Computed values

Compound & System & Theory & Remark & Quadrupole coupling C_Q of ⁶⁷Zn [MHz] \\
\hline
amorphous ternary oxide containing indium and zinc in a mole ratio of 1 to 5 & Zn atom (bonded to 4 O; 3.71 Å from the defect) at an O vacancy with one H 3.5 Å away (charge -1; as H on metal; the missing O was bonded to 1 In and 3 Zn; the metals nearest to the vacant site are In at 1.6 Å, Zn at 1.9 Å, Zn at 2.6 Å, Zn at 2.6 Å and Zn at 3.0 Å) & LAK on r2SCAN geometries & such values missed their lab check; a learned potential made the glass; metals trap two of the electrons, and in HSE06 such forms are almost never as stable as charge +1; includes a lasting rearrangement of the glass & -23.7 \\